Calculated properties

* gaseous MoSF, name: fluorosulfidomolybdenum: ωB97M-V//ωB97X-D3(BJ) ground-state spin multiplicity 4
* ligand exchange [Zr(OH)₄(H₂O)₂] + H₂O₂ → [Zr(O₂)(OH)₂(H₂O)₂] + 2 H₂O in water, ligand, in any protonation state: peroxide: ωB97M-V/SMD//B3LYP-D4 with no outer waters (remark: not checked against measurements, and ωB97M-V/SMD's mean absolute error on binding constants is 8.1 log units) log10 of the equilibrium constant at 25 °C 1.7, standard Gibbs energy of reaction at 25 °C -9.5 kJ/mol